Ru$_{2}$Cu (space group No. 140) / DFT (PBE) / theoretical density 10.92 g cm⁻³ / average distance from each atom to its closest neighbor 2.361 Å / a 6.002 Å / c 4.485 Å / ⟨d⟩ from the Ru site to its 5 NNs 2.538 Å
MgZn$_{3}$GeO$_{6}$ (space group No. 160) / DFT (PBE) / theoretical density 5.043 g cm⁻³ / average distance from each atom to its closest neighbor 1.983 Å / a 3.270 Å / c 41.49 Å / ⟨d⟩ from the Ge site to its 7 NNs 2.080 Å